According to rVV10, SrPb2I6 (space group C2/m) has a lattice constant a of 8.076 Å, a lattice constant b of 4.664 Å, a lattice constant c of 20.95 Å, a density of 5.361 g/cm³, a mean distance to the nearest neighbour of 3.286 Å and a mean distance from I to its 3 nearest neighbours of 3.286 Å. According to optB86b-vdW+U, Au substituting for Mg in Mg6SnO8 (space group Fm-3m) (1 in 24) has a net spin moment of the cell of 0.999 μB and a largest spin moment on one atom of 0.498 μB. According to MS-B86bl, the (100) surface of Ta5Au (space group Cmmm) (5.1 Å film) has a work function of 3.9 eV. According to MACE-MPA-0 (machine-learned potential), H substituting for N in MoN (space group P3m1) (1 in 18) has a substitution energy of 1.4 eV. According to vdW-DF3-opt2, a neutral Sb-on-Au antisite in Au2Ga2Sb (space group P63/mmc) (30-atom host supercell, chemical potentials taken from the elemental phases) (remark: doubtful: it includes the strain energy of another functional's geometry) has a formation energy of 0.9 eV. According to DFT (PBEsol), the (100) surface of θ-Al2O3 (space group C2/m) (22.9 Å film) has an ionization potential of 6.8 eV. According to hybrid DFT (HSE06), Rb2ReI6 (space group Fm-3m) (remark: not the ground state) has a calculated band gap of 2.0 eV. According to PBEsol+D3(BJ), a (110) slab of Sr2SnS3 (space group C2/c) (10.8-Å-thick slab) has an electron affinity of 2.0 eV. According to TASK, Si-site Au in zinc-blende Si0.5Ge0.5 (doped with 12.5% gold) (remark: doubtful) has a net spin moment of the cell of 0.468 μB and a largest spin moment on one atom of 0.058 μB. At the vdW-DF3-opt1 level, a neutral vacant Al site in Pd5Al3 (space group P63/mcm) (32-atom simulation cell, Al-rich chemical potentials) (remark: doubtful: it includes the strain energy of another functional's geometry) shows a formation energy of 2.8 eV. According to DFT (r2SCAN), a (001) slab of CaAuAl2 (space group Cmcm) (10.5-Å-thick slab) has a work function of 4.2 eV. According to DFT (PBEsol), a neutral vacant Ga site (site 2 of 3) in ordered In0.125Ga0.625Al0.25N (space group C222) (calculated in a cell of 32 atoms) has a net spin moment of the cell of 3 μB and a largest spin moment on one atom of 0.491 μB. At the hybrid DFT (HSE06) level, a (100) slab of Tl2TiO3 (space group Pnma) (6.3-Å-thick slab) shows an electron affinity of 2.1 eV. According to MACE-MPA-0 (machine-learned potential), Ni-site Al in ZrNiSi2 (space group Cmcm) (1/8 substitution) has a substitution energy of 2.3 eV. According to MACE-MPA-0+D3(BJ) (machine-learned potential), Bi2S2Te (space group R-3m) has a volume of 29 Å³/atom. According to r2SCAN+SOC, the (101) surface of Zr4AlAs (space group P4/mcc) (4.2 Å film) (remark: doubtful: it includes the strain energy of another functional's geometry) has a surface energy of 1.7 J/m2. At the hybrid DFT (HSE06) level, Zr-site Sc in a sheet of ordered Zr0.5Ti0.5SeTe (1/12 substitution) (remark: doubtful) shows a net spin moment of the cell of 0.999 μB. According to vdW-DF2, a (110) slab of half-Heusler MgPdSb (15.5-Å-thick slab) has a work function of 4.4 eV. According to PET-OMAD-S (machine-learned potential), HfZr4CN4 (space group Imm2) has a lowest optical phonon at the zone centre (negative if imaginary) of 112.0 cm⁻¹. According to DFT (r2SCAN), Mn2PdNi3 (space group P2/m) has a calculated band gap of 0.0 eV. According to DFT (r2SCAN), a (11-20) slab of Ba2AgSi (space group R3m) (6.8-Å-thick slab) has a surface energy of 0.5 J/m2. At the rVV10 level, a sheet of CrI3 (space group R-3) (2L) shows a largest spin moment on one atom of 2.977 μB, a magnetocrystalline anisotropy (positive for an easy axis) of 0.119 meV/atom, a magnetocrystalline anisotropy per area of the film (positive for an easy axis) of 0.728 mJ/m² and an orbital moment of the most magnetic element of 0.077 μB. At the DFT (r2SCAN) level, neutral Cu in an interstitial position in ordered Sn0.5Si3.5Ge3C (space group Imm2) (32-atom host supercell, chemical potentials taken from the elemental phases) shows a formation energy of 0.1 eV. At the GAM level, gamma-MoC (space group P-6m2) shows a density of states within about 0.4 eV of the Fermi level of 0.238 states/eV per atom.